Simulation summary

Crystal  System  Method  Remark  Shortest C-C bond distance [Å]  Longest C–C bond length [Å]  z coordinate relative to the highest non-hydrogen atom of the slab without adsorbate [Å]
α-cristobalite SiO2(101) surface with 4.9 single silanol groups per nm²  C atom (bonded to 3 C) of intact adsorbed Sc(MeCp)3, adsorbed at a surface density of 0.61 × 10¹⁴ per cm²  r2SCAN+rVV10  partly dissociated, with a bond stretched by over 18%  1.40  1.50  2.5